Computed values

compound; space group; case; functional; isotropic ¹⁴N hfcc [MHz]; axial part b of the ¹⁴N hyperfine interaction (A∥ = a_iso + 2b) [MHz]; quadrupolar coupling constant CQ for nitrogen-14 [MHz]; Voronoi spin population of the atom [electrons]
β-silicon nitride; -; (Al_Si–C_N) defect complex, charge +1, spin 1/2, on the N site with 3 Si at a mean 1.73 Å, about C1 symmetry, nucleus: N with 2 Si at 1.71 Å and 1 Al at 1.79 Å, 3.07 Å from the atom with the most spin; PBEsol on HSE06 geometries; 8.62; 3.61; -1.40; 0.072
wurtzite GaN; P63mc; vacancy of Ga next to a vacancy of N, charge +1, spin 1/2, about C1 symmetry, nucleus: N with 4 Ga at 1.94 to 1.96 Å, 2.98 Å from the atom with the most spin; PBEsol on HSE06 geometries; 3.17; 2.07; 0.07; 0.039